Calculated properties

| Formula | Space group | System | Theory | Remark | Substitution energy [eV] |
|---|---|---|---|---|---|
| NaAg3TiTe4 | P-43m | Hg substituting for Ag, 1 in 12 | MS1 | doubtful: it includes the strain energy of another functional's geometry | 0.58 |